Computed values

SrBaNI (P6_3mc, no. 186) by PET-OMAD-S (machine-learned potential) → average volume per atom 28.3 A^3/atom
TiNiIrSn (I-4m2) by r2SCAN+rVV10 (remark: doubtful: the average over energy may be far from the value at the Fermi level itself, and can even change the other way) → density of states N(E) averaged over approximately EF ± 0.2 eV 0.161 states/eV per atom, average electron speed at the Fermi level 2.736 10⁵ m/s, DOS spin polarization near EF -9.88 %
HfRuFe4 (F-43m, no. 216) by MACE-MPA-0 (machine-learned potential) → GH 77.22 GPa, VRH Young's modulus 200.6 GPa, elastic stiffness coefficient c11 261.6 GPa, elastic stiffness coefficient c12 118.3 GPa, elastic stiffness coefficient c44 81.16 GPa, VRH Poisson's ratio 0.299
Ag2CaSnCl6 (R3, no. 146) by MACE-MPA-0 (machine-learned potential) → average volume per atom 27.6 A^3/atom
Pb3SnSeTe3 (P4/mmm, no. 123), +3% biaxial strain in the (001) plane by HISS+SOC → calculated smallest direct gap 0.336 eV, strain energy per atom 21.33 meV per atom, mean in-plane stress σ∥ (positive = tensile) 3.201 GPa
In2Al2PSb3 (R3m, no. 160), -3% biaxial strain in the (0001) plane, other dimensions held by MVS → calculated band gap 0.42 eV
TiWCAs (P-6m2, no. 187) by SCAN → average volume per atom 13.0 A^3/atom
Ba2Pd2SiGe5 (Amm2, no. 38), +3.6% shear strain between [010] and [100] by DFT (PBEsol) → density of states N(E) averaged over approximately EF ± 0.2 eV 0.352 states/eV per atom, τ_shear 1.138 GPa